With ωB97X-D3(BJ), we obtain for the transition state for the gas-phase protolysis reaction W(NH₂)Cl₅ + NH₃ → W(NH₂)₂Cl₄ + HCl (singlet-state reaction) a r(H–Cl) for the bond being formed of 1.54 Å and a Mayer bond index for the forming H-Cl bond of 0.56.

With ωB97X-D3(BJ), we obtain for the transition state for the gas-phase protolysis reaction MoOCl₃ + HCOOH → MoO(HCOO)Cl₂ + HCl (via the spin-doublet route) a r(H–Cl) for the bond being formed of 1.35 Å and a Mayer bond index for the forming H-Cl bond of 0.79.

With ωB97X-D3(BJ), we obtain for the transition state of the gas-phase protolysis SnCl2 + PH3 → Sn(PH2)Cl + HCl (singlet path) a r(H–Cl) for the bond being formed of 1.47 Å and a Mayer bond index for the forming H-Cl bond of 0.58.

With ωB97X-D3(BJ), we obtain for the transition state of the gas-phase protolysis Rh(NH2)2Cl + NH3 → Rh(NH2)3 + HCl (singlet path) a r(H–Cl) for the bond being formed of 1.68 Å and a Mayer bond index for the forming H-Cl bond of 0.49.